Computed values

r²SCAN+rVV10 predicts that the reaction PH2C(CH3)3(g) → PH2* + C(CH3)3* (dissociative adsorption) at two neighbouring rebonded atoms at a step's foot (bare Si and bare Si) on H-covered Si(001)-(2×1) with rebonded SB step edges, apart from the reacting sites (cell cross-section 4.73 nm² parallel to the surface) (remark: not checked against measurements) has a ΔE_ads before reaction (negative if bound) of -1.63 eV and a reaction energy with the separated reactants as the zero of energy, to the product of -2.83 eV.

r²SCAN with HSE06 band edges gives Hf-site Co in ordered Hf0.5Zr0.5O2 (P-1, no. 2) (alloy with ordered site occupancies) (remark: a charge may not be stable; the carriers may be the host's own; a further charge may be stable; this method missed its lab check) a lowest thermodynamically stable charge state of -3 e.